- the gas-phase reaction Hf(NMe2)3(OH) → Hf(NMe2)3 + OH: ωB97M-V//PBE0-D3(BJ) (remark: not checked against measurements) BDE_298 558.2 kJ/mol, ΔG_rxn at 298 K and 1 bar 519 kJ/mol, ΔG_rxn at 500 K and 1 bar 491 kJ/mol, ΔG_rxn at 700 K and 1 bar 465 kJ/mol
- hydroxylated (0001) surface of α-Al₂O₃ with a bridging OH density of 15.3 nm⁻², reaction O-H* + O-SiH2(NEt2)* → (O)2SiH2* + HNEt2 (later ligand exchange; following O-H* + SiH2(NEt2)2 → O-SiH2(NEt2)* + HNEt2; the grafted Si is bonded to one O of the surface), 1.37 nm² surface cell: transition-state theory on RPBE//r2SCAN+rVV10 (remark: r2SCAN+rVV10 missed its lab check on barriers; a higher saddle may lie on the way) log₁₀ of the first-order rate constant for barrier crossing at 100 °C, in s⁻¹ -0.3, log₁₀ of the first-order rate constant for barrier crossing at 200 °C, in s⁻¹ 2.3, log₁₀ of the first-order rate constant for barrier crossing at 300 °C, in s⁻¹ 4.0, log₁₀ of the first-order rate constant for barrier crossing at 400 °C, in s⁻¹ 5.2
- reaction Ti(CH3CH(CH3)O)2* → Ti(CH3CH(CH3)O)* + CH3CH(CH3)O* on Si-terminated C49-TiSi2(021) (axes a < c < b): optB88-vdW//rev-vdW-DF2 (remark: the same calculation in rev-vdW-DF2 missed its lab check; the surface itself rearranges) activation barrier relative to the adsorbed reactant 0.59 eV
- polar orthorhombic (Pca21) HfO2 with Tb on 12.5% of the cation sites and compensating vacancies on 3.12% of the O sites, stress-free, one quasi-random Hf28Tb4O62 cell: HSE (remark: not checked against measurements) mean optical dielectric constant 4.31
- monoclinic HfO2 (P21/c), interstitial Ni, charge -1, spin 1/2, about C1 symmetry, nucleus: Hf with 7 O at 2.10 to 2.26 Å and 1 Ni at 2.71 Å, 2.71 Å from the atom with the most spin: HSE (remark: this charge is never the stable one) spin-up minus spin-down electron count in the atom's Voronoi cell 0.012 electrons, d-orbital spin population in the atom's PAW sphere 0.014 electrons
- Rh (Fm-3m), jump of one solute Mo atom into a neighboring Rh vacancy, 2.69 Å jump with fractional vector 0, 0.5, 0.5: r2SCAN + a wind-force scattering model (remark: this method missed its lab check; its sign is often wrong in transition metals) wind effective valence times resistivity, K, with the current parallel to the atomic jump (negative sign for a wind force along the electron flow) 136 uOhm cm
- gas-phase reaction Al(N(CH3)2)(CH3)2 → Al(CH3N)(CH3)2 + CH3: ωB97M-V//PBE0-D3(BJ) (remark: not checked against measurements) heat of reaction, ΔH, at 298 K 364.7 kJ/mol
- CF₃C(O)CC(O)CF₂O* → CF₂C(O)CC(CF₃)O* + O* on Cu(111): harmonic transition-state theory on r2SCAN+rVV10//rev-vdW-DF2 (remark: the same calculation in rev-vdW-DF2 missed its lab check on barriers) log10 of the rate constant of the forward reaction in s⁻¹ at 200 °C -3.5, log10 of the rate constant of the forward reaction in s⁻¹ at 300 °C -0.6, log10 of the rate constant of the forward reaction in s⁻¹ at 400 °C 1.5, lg(k_rev/s⁻¹) at 300 °C, site-normalised, unit coverages 8.9
- removal of OAc from gaseous SnCl₃(OAc) to leave SnCl₃: PBE0-D3(BJ)//ωB97X-D3(BJ) (remark: not checked against measurements) bond dissociation energy at 0 K 3.37 eV
- 1T-HfS₂ (No. 164), Sn-for-Hf substitution: DD-RSH-CAM shortest Sn–S bond length, q = 0 2.54 angstrom, Δr(Sn) from the lattice site, q = 0 0.00 angstrom, shortest Sn–S bond length, q = -1 2.57 angstrom, Δr(Sn) from the lattice site, q = -1 0.00 angstrom, shortest Sn–S bond length, q = -2 2.61 angstrom, Δr(Sn) from the lattice site, q = -2 0.03 angstrom
- amorphous InGaZnO₄ surface with an OH density of 6.9 nm⁻², reaction OH* + aniline → NHPh* + H2O, at a gas pressure of 10 Pa, in a 1.16 nm² simulation cell: transition-state theory on r2SCAN+rVV10 (remark: this method missed its lab check on sticking probabilities; one patch of a glass that a learned potential made; the slab has a lower form) Arrhenius E_a of the reaction from the adsorbed state at 250 °C 0.71 eV, log10 of the prefactor of the reaction from the adsorbed state in s⁻¹ at 250 °C 13.3, log10 of the forward rate constant from the adsorbed state (s⁻¹) at 250 °C 6.5, log10 of the reverse rate constant in s⁻¹ at 250 °C 10.3, log10 of the fraction of impinging molecules that react at 250 °C -3.8
- MoClBr₂ → MoBr₂ + Cl (gas phase): PBE0-D3(BJ)//ωB97X-D3(BJ) (remark: not checked against measurements) bond dissociation energy at 0 K 3.92 eV